{"formula": "YBaCuRuO₅", "sg": "P4mm, tetragonal", "xc": "PBEsol", "remark": "doubtful", "largest spin moment on one atom [μB]": 0.271}